| Crystal | Case | Functional | Remark | Result |
|---|---|---|---|---|
| Si(OEt)4 adsorbed on amorphous Al2O3 with 7.2 F per nm² | non-dissociative adsorption, θ = 0.45 nm⁻² | r2SCAN+rVV10 | one small patch, and a learned potential made the glass; the surface is metastable, as it has a lower form | surface distortion energy 0.96 eV; adsorbate distortion energy 0.40 eV; adsorbate-surface interaction energy relative to the deformed fragments -3.61 eV; E_c^nl contribution to E_ads -0.67 eV |
| acetic acid adsorbed on bare cubic TaN(100), distorted | non-dissociative adsorption, θ = 0.65 nm⁻² | r2SCAN+rVV10 | the thin slab distorts; the surface is metastable, as it has a lower form; at best metastable, as a reacted form is lower in r2SCAN+rVV10 | surface distortion energy 0.47 eV; adsorbate distortion energy 2.73 eV; adsorbate-surface interaction energy relative to the deformed fragments -5.21 eV; E_c^nl contribution to E_ads -0.36 eV |
| Co(CO)₃(NO) adsorbed on the bare (0001) facet of Ru | non-dissociative adsorption, θ = 0.99 nm⁻² | r2SCAN+rVV10 | partly dissociated, with a bond stretched by over 18% | surface distortion energy 0.33 eV; adsorbate distortion energy 3.48 eV; adsorbate-surface interaction energy relative to the deformed fragments -7.98 eV; E_c^nl contribution to E_ads -0.82 eV |
| HBr adsorbed on bare Mo(110) | coverage 0.89 per nm², intact | r2SCAN+rVV10 | at best metastable, as a reacted form is lower in r2SCAN+rVV10 | surface distortion energy 0.06 eV; adsorbate distortion energy 0.04 eV; adsorbate-surface interaction energy relative to the deformed fragments -0.69 eV; E_c^nl contribution to E_ads -0.24 eV; ΔZPE of adsorption 0.02 eV; maximum harmonic frequency of the adsorbate 2006 cm^-1 |
| phenol adsorbed on Si(100)-(2×1), with one H on each dimer atom | non-dissociative adsorption, θ = 0.85 nm⁻² | r2SCAN+rVV10 | - | surface distortion energy 0.01 eV; adsorbate distortion energy 0.00 eV; adsorbate-surface interaction energy relative to the deformed fragments -0.35 eV; E_c^nl contribution to E_ads -0.24 eV |
| Mo(C₆H₆)₂ at the OH-terminated 4H-SiC(0001) surface, one OH per topmost Si | non-dissociative adsorption, θ = 1.02 nm⁻² | r2SCAN+rVV10 | the gap nearly closes, so it's sensitive to the cell and method; an idealized termination | surface distortion energy 0.02 eV; adsorbate distortion energy 0.00 eV; adsorbate-surface interaction energy relative to the deformed fragments -0.57 eV; E_c^nl contribution to E_ads -0.43 eV |
| HfF4 adsorbed on hydroxylated monoclinic HfO2(-111), with 2.3 terminal OH and 2.3 bridging OH per nm² | coverage 0.76 per nm², intact | r2SCAN+rVV10 | - | surface distortion energy 1.17 eV; adsorbate distortion energy 1.48 eV; adsorbate-surface interaction energy relative to the deformed fragments -6.25 eV; E_c^nl contribution to E_ads -0.39 eV; ΔZPE of adsorption 0.05 eV; maximum harmonic frequency of the adsorbate 643 cm^-1 |
| ZrCl₄ adsorbed on the bare (111) facet of Ni | non-dissociative adsorption, θ = 1.20 nm⁻² | r2SCAN+rVV10 | - | surface distortion energy 0.38 eV; adsorbate distortion energy 2.71 eV; adsorbate-surface interaction energy relative to the deformed fragments -5.67 eV; E_c^nl contribution to E_ads -0.82 eV; ΔZPE of adsorption 0.00 eV; maximum harmonic frequency of the adsorbate 319 cm^-1 |
| SiCl₄ on trimethylsilylated α-cristobalite SiO₂(101) (2.4 OSiMe3 and 2.4 OH per nm²) | non-dissociative adsorption, θ = 0.61 nm⁻² | r2SCAN+rVV10 | distant slab atoms move, so it may depend on the cell's size; one of several forms of this termination | surface distortion energy 0.03 eV; adsorbate distortion energy 0.00 eV; adsorbate-surface interaction energy relative to the deformed fragments -0.40 eV; E_c^nl contribution to E_ads -0.30 eV; ΔZPE of adsorption 0.01 eV; maximum harmonic frequency of the adsorbate 616 cm^-1 |
| adsorbed HfI₄ on a bare β-Mo₂N (001) surface | non-dissociative adsorption, θ = 0.69 nm⁻² | r2SCAN+rVV10 | the surface is metastable, as it has a lower form | surface distortion energy 0.66 eV; adsorbate distortion energy 3.04 eV; adsorbate-surface interaction energy relative to the deformed fragments -8.79 eV; E_c^nl contribution to E_ads -1.15 eV; ΔZPE of adsorption 0.01 eV; maximum harmonic frequency of the adsorbate 149 cm^-1 |
| Si₂Cl₆ adsorbed on the bare (0001) facet of Co | non-dissociative adsorption, θ = 1.19 nm⁻² | r2SCAN+rVV10 | at best metastable, as a reacted form is lower in r2SCAN+rVV10 | surface distortion energy 0.01 eV; adsorbate distortion energy 0.08 eV; adsorbate-surface interaction energy relative to the deformed fragments -0.77 eV; E_c^nl contribution to E_ads -0.62 eV |
| tetrakis(dimethylamido)hafnium adsorbed on bare W(110) | non-dissociative adsorption, θ = 0.88 nm⁻² | r2SCAN+rVV10 | at best metastable, as a reacted form is lower in r2SCAN+rVV10 | surface distortion energy 0.45 eV; adsorbate distortion energy 1.53 eV; adsorbate-surface interaction energy relative to the deformed fragments -5.95 eV; E_c^nl contribution to E_ads -1.44 eV |
| RuCp2 adsorbed on hydroxylated bixbyite In2O3(111), with 3.4 bridging OH per nm² | coverage 0.56 per nm², intact | r2SCAN+rVV10 | - | surface distortion energy 0.09 eV; adsorbate distortion energy 0.01 eV; adsorbate-surface interaction energy relative to the deformed fragments -1.07 eV; E_c^nl contribution to E_ads -0.53 eV |
| TiCl4 adsorbed on hydroxylated MgO(111), with 13.1 bridging OH per nm² | non-dissociative adsorption, θ = 1.09 nm⁻² | r2SCAN+rVV10 | a bond of the surface opens | surface distortion energy 4.05 eV; adsorbate distortion energy 3.12 eV; adsorbate-surface interaction energy relative to the deformed fragments -9.07 eV; E_c^nl contribution to E_ads -0.47 eV; ΔZPE of adsorption 0.03 eV; maximum harmonic frequency of the adsorbate 785 cm^-1 |
| SiCl4 adsorbed on a free monolayer of h-BN | coverage 0.74 per nm², intact | r2SCAN+rVV10 | - | surface distortion energy 0.00 eV; adsorbate distortion energy 0.00 eV; adsorbate-surface interaction energy relative to the deformed fragments -0.36 eV; E_c^nl contribution to E_ads -0.25 eV; ΔZPE of adsorption 0.01 eV; maximum harmonic frequency of the adsorbate 615 cm^-1 |
| H₂S on the chlorinated rutile TiO₂(110) surface carrying 2.6 terminal and 2.6 bridging Cl atoms per nm² | non-dissociative adsorption, θ = 0.87 nm⁻² | r2SCAN+rVV10 | - | surface distortion energy 0.22 eV; adsorbate distortion energy 0.00 eV; adsorbate-surface interaction energy relative to the deformed fragments -1.14 eV; E_c^nl contribution to E_ads -0.25 eV; ΔZPE of adsorption 0.08 eV; maximum harmonic frequency of the adsorbate 2620 cm^-1 |
| CO adsorbed on the clean AlN(101̄0) surface | non-dissociative adsorption, θ = 1.08 nm⁻² | r2SCAN+rVV10 | - | surface distortion energy 0.12 eV; adsorbate distortion energy 0.00 eV; adsorbate-surface interaction energy relative to the deformed fragments -1.03 eV; E_c^nl contribution to E_ads -0.13 eV; ΔZPE of adsorption 0.06 eV; maximum harmonic frequency of the adsorbate 2153 cm^-1 |
| NH₂ adsorbed on diamond(100)-(2×1) with one H on each dimer atom | non-dissociative adsorption, θ = 0.99 nm⁻² | r2SCAN+rVV10 | - | surface distortion energy 0.00 eV; adsorbate distortion energy 0.00 eV; adsorbate-surface interaction energy relative to the deformed fragments -0.16 eV; E_c^nl contribution to E_ads -0.09 eV; ΔZPE of adsorption 0.05 eV; maximum harmonic frequency of the adsorbate 3445 cm^-1 |
| RuCp2 adsorbed on bare rutile SnO2(110) | non-dissociative adsorption, θ = 0.78 nm⁻² | r2SCAN+rVV10 | - | surface distortion energy 0.25 eV; adsorbate distortion energy 0.13 eV; adsorbate-surface interaction energy relative to the deformed fragments -1.68 eV; E_c^nl contribution to E_ads -0.55 eV |
| V(NMe2)4 adsorbed on bare Cu(111) | non-dissociative adsorption, θ = 1.14 nm⁻² | r2SCAN+rVV10 | - | surface distortion energy 0.36 eV; adsorbate distortion energy 1.12 eV; adsorbate-surface interaction energy relative to the deformed fragments -2.53 eV; E_c^nl contribution to E_ads -1.08 eV |
| SiMe3(NHSiMe3) adsorbed on amorphous InGaZnO4 with 6.9 OH per nm² | coverage 0.86 per nm², intact | r2SCAN+rVV10 | one small patch, and a learned potential made the glass; the surface is metastable, as it has a lower form | surface distortion energy 0.15 eV; adsorbate distortion energy 0.11 eV; adsorbate-surface interaction energy relative to the deformed fragments -1.59 eV; E_c^nl contribution to E_ads -0.62 eV |
| SiH₂Cl₂ adsorbed on hydroxylated β-Ga₂O₃(010) with 5.8 terminal OH and 5.8 bridging OH per nm² | non-dissociative adsorption, θ = 0.73 nm⁻² | r2SCAN+rVV10 | at best metastable, as a reacted form is lower in r2SCAN+rVV10; a bond of the surface opens | surface distortion energy 2.93 eV; adsorbate distortion energy 3.75 eV; adsorbate-surface interaction energy relative to the deformed fragments -7.71 eV; E_c^nl contribution to E_ads -0.49 eV; ΔZPE of adsorption 0.08 eV; maximum harmonic frequency of the adsorbate 1994 cm^-1 |
| thiophene adsorbed on bare NiAl(110) | non-dissociative adsorption, θ = 1.08 nm⁻² | r2SCAN+rVV10 | - | surface distortion energy 0.61 eV; adsorbate distortion energy 2.66 eV; adsorbate-surface interaction energy relative to the deformed fragments -4.01 eV; E_c^nl contribution to E_ads -0.50 eV |
| SiMe3(NHSiMe3) adsorbed on β-Si3N4(0001) with 6.0 F and 6.0 NH per nm² | coverage 0.67 per nm², intact | r2SCAN+rVV10 | - | surface distortion energy 0.01 eV; adsorbate distortion energy 0.02 eV; adsorbate-surface interaction energy relative to the deformed fragments -0.61 eV; E_c^nl contribution to E_ads -0.44 eV |
| EtCOOH adsorbed on a free monolayer of MoS2 | non-dissociative adsorption, θ = 0.72 nm⁻² | r2SCAN+rVV10 | - | surface distortion energy 0.00 eV; adsorbate distortion energy 0.00 eV; adsorbate-surface interaction energy relative to the deformed fragments -0.38 eV; E_c^nl contribution to E_ads -0.27 eV |
| ZrCp(NMe2)3 adsorbed on fluorinated wurtzite ZnO(10-10), with 11.9 F per nm² | coverage 0.50 per nm², intact | r2SCAN+rVV10 | the surface is metastable, as it has a lower form; a bond of the surface opens | surface distortion energy 1.99 eV; adsorbate distortion energy 1.68 eV; adsorbate-surface interaction energy relative to the deformed fragments -6.41 eV; E_c^nl contribution to E_ads -0.83 eV |
| trisilylamine adsorbed on bare TiN(111), ending in Ti | non-dissociative adsorption, θ = 1.08 nm⁻² | r2SCAN+rVV10 | may include a change of the slab's magnetic state; the slab's magnetism is unchecked; the slab's magnetism is probably much exaggerated; at best metastable, as a reacted form is lower in r2SCAN+rVV10 | surface distortion energy 0.11 eV; adsorbate distortion energy 4.44 eV; adsorbate-surface interaction energy relative to the deformed fragments -11.30 eV; E_c^nl contribution to E_ads -0.69 eV |
| AlMe2Cl adsorbed on fluorinated monoclinic ZrO2(-111), with 18.0 F per nm² | non-dissociative adsorption, θ = 0.75 nm⁻² | r2SCAN+rVV10 | the surface is metastable, as it has a lower form; at best metastable, as a reacted form is lower in r2SCAN+rVV10; a bond of the surface opens | surface distortion energy 1.00 eV; adsorbate distortion energy 0.60 eV; adsorbate-surface interaction energy relative to the deformed fragments -3.05 eV; E_c^nl contribution to E_ads -0.41 eV |
| XeF₂ on hydroxylated h-La₂O₃(0001) (10.0 OH/nm²) | non-dissociative adsorption, θ = 0.83 nm⁻² | r2SCAN+rVV10 | one of several forms of this termination; the surface is metastable, as it has a lower form; at best metastable, as a reacted form is lower in r2SCAN+rVV10 | surface distortion energy 0.12 eV; adsorbate distortion energy 0.01 eV; adsorbate-surface interaction energy relative to the deformed fragments -0.61 eV; E_c^nl contribution to E_ads -0.20 eV; ΔZPE of adsorption 0.01 eV; maximum harmonic frequency of the adsorbate 512 cm^-1 |